First-principles data

PBEsol on rescaled r2SCAN geometries gives S trapped at a vacancy of Si in RhSi (Pnma) (S next to 6 Rh and 2 Si) (remark: not checked against measurements) an E$_b$ of interstitial S to the vacancy (no ZPE, E$_b$ > 0 for attraction) of 5.55 eV and a S–vacancy binding energy (relative to interstitial S, positive for attraction, with r2SCAN ZPE correction) of 5.58 eV.

r2SCAN+rVV10 gives the band of the symmetric Mo-O stretch of O bonded to Mo and Y (one mode per cell) at the reacting site after the step O-H* + MoO2Cl2 → O-MoO2Cl* + HCl on hydroxyl-terminated bixbyite Y$_2$O$_3$(111) with 3.1 bridging OH groups per square nanometer (1.9 nm² surface cell) (remark: the product may have lower forms) an avg. bond length (stretching bonds) of 1.727 Å and an axial component of the bond's Cartesian interatomic force constant of 41.6 eV/Å².